DFT results

## rhombohedral HfTa2Nb2C5 [R-3m], W-on-Ta substitution, 1 in 8
DFT (PBEsol) results
density of states within about 0.4 eV of the Fermi level: 0.295 states/eV per atom

## SrMgHfPt2 [I-4m2]
PET-OMAD-S (machine-learned potential) results
volume: 21.9 Å³/atom

## (11-20) rhombohedral PtNi2Si4 surface [R-3m], 7.3 Å film
DFT (r2SCAN) results
work function: 4.97 eV

## tetragonal MgY2ScC [P4/mmm], Cd-on-Sc substitution, 1 in 6
DFT (PBEsol) results
substitution energy: 0.88 eV

## tetragonal Tl2HgSnTe4 [I-42m]
DFT (PBEsol) results
formation energy: -0.21 eV/atom

## rhombohedral Pb6SnS7 [R-3], Se-on-S substitution (next to 5 Pb and 1 Sn), 7.14% Se
MS0 results
remark: doubtful: the cells may differ in a second way, such as a distortion that only some of them made, so their differences needn't come from the stated change
theoretical widest gap near the Fermi level: 0.530 eV
theoretical gap between filled and empty levels: 0.530 eV

## hexagonal SrCo3B2 [P6/mmm], neutral Co vacancy, 36-atom cell
r²SCAN+rVV10 results
density of states within about 0.4 eV of the Fermi level: 0.411 states/eV per atom

## rhombohedral KInCl3 [R-3]
vdW-DF-C09 results
formation energy: -1.70 eV/atom

## rhombohedral SrLa2Rh9 [R-3m], neutral Rh vacancy (site 3 of 3), 36-atom cell, from the pure elements
hybrid DFT (HSE06) results
remark: doubtful: it includes the strain energy of another functional's geometry
formation energy: 1.80 eV

## tetragonal ordered Mg0.2Zn0.8Zr [P4/mmm]
DFT (PBEsol) results
bulk modulus: 104 GPa

## (010) orthorhombic BaMnF4 surface [Cmc21], 7.5 Å film
DFT (PBEsol) results
remark: not the ground state
largest spin moment on one atom: 4.229 μB

## triclinic Fe3Al2Si3 [P-1], W-on-Al substitution (15-fold site), 1 in 8
r²SCAN+rVV10 results
net spin moment of the cell: 3 μB
largest spin moment on one atom: 1.185 μB

## Ni3CuAl2 [P4/mmm]
DFT (PBEsol) results
density of states within about 0.4 eV of the Fermi level: 0.477 states/eV per atom

## C11b Cr2Al [I4/mmm], Re substituting for Cr, 1 in 18
DFT (r2SCAN) results
density of states within about 0.4 eV of the Fermi level: 0.695 states/eV per atom

## monoclinic AlGa2Si3P3 [Cm]
DFT (PBEsol) results
remark: doubtful
electron effective mass: 0.32 m_e

## monoclinic Sc3AsTe3 [P21/m]
DFT (PBEsol) results
density of states within about 0.4 eV of the Fermi level: 0.256 states/eV per atom
shear modulus (Hill average): 30.28 GPa
Young's modulus (Hill average): 75.47 GPa
Poisson's ratio (Hill average): 0.246
longitudinal speed of sound in a polycrystal: 4.040 km/s
transverse speed of sound in a polycrystal: 2.345 km/s

## (0001) rhombohedral MnPt3Sb8 surface [R-3], 3.7 Å film
DFT (r2SCAN) results
remark: not the ground state
magnetic moment: 0.25 μB/atom

## NaTbS2 [R-3m], (11-20) surface, 4.0 Å film
HISS results
magnetic moment: 1.50 μB/atom

## IrPd2Te6 [P-31m], neutral Pd vacancy, 27-atom cell, from the pure elements
BEEF-vdW results
remark: doubtful: it includes the strain energy of another functional's geometry
formation energy: 1.32 eV

## Ti3In [Pm-3m], neutral Ti-on-In antisite, 32-atom cell
DFT (PBEsol) results
density of states within about 0.4 eV of the Fermi level: 1.318 states/eV per atom

## SnGeSe3 [P-31m], Sb substituting for Sn, 1 in 6
MS-B86bl results
remark: doubtful: it includes the strain energy of another functional's geometry
substitution energy: 0.12 eV

## rhombohedral RbBiF6 [R-3]
DFT (PBEsol) results
theoretical smallest direct gap: 3.136 eV

## (010) orthorhombic CN surface [Pnnm], 15.8 Å film
BLYP+D3(BJ) results
remark: doubtful: it includes the strain energy of another functional's geometry
surface energy: 2.35 J/m2

## orthorhombic Be2Zn2CdSSe4 [Imm2]
HSEsol results
theoretical band gap: 2.85 eV

## Y2ZrZn3 [P-3m1]
BEEF-vdW results
density of states within about 0.4 eV of the Fermi level: 0.945 states/eV per atom

## tetragonal V5Sb4 [I4/m]
DFT (r2SCAN) results
density of states within about 0.2 eV of the Fermi level: 0.666 states/eV per atom

## cubic RhAuCu4 [F-43m], neutral Cu vacancy, 24-atom cell, from the pure elements
PET-OMat-S (machine-learned potential) results
formation energy: 0.51 eV

## monoclinic Ir2BiSbSe2 [P21]
hybrid DFT (HSE06) results
volume: 20.3 Å³/atom

## In5GaP3As3 [Pm], Al substituting for In (site 2 of 5), 1 in 10
DFT (r2SCAN) results
lattice constant a: 7.232 Å
lattice constant b: 4.163 Å
lattice constant c: 10.21 Å
mean distance from the doped site to its 4 nearest neighbours: 2.444 Å
change in volume per atom: -1.896 %

## monoclinic ordered Cd0.8Hg0.2Te [Cm], neutral Te vacancy (site 4 of 5), 30-atom cell, from the pure elements
PET-OMat-S (machine-learned potential) results
formation energy: 1.58 eV

## Sc6Ag5Sn [Immm], (001) surface, 7.2 Å film
DFT (r2SCAN) results
mean distance to the nearest neighbour: 2.908 Å
distance between the film's outermost nuclei: 4.935 Å
shortest distance between two atoms: 2.818 Å

## BaCaAu2As2 [P-3m1]
MACE-MPA-0 (machine-learned potential) results
remark: without LO-TO splitting
highest zone-center phonon: 162 cm-1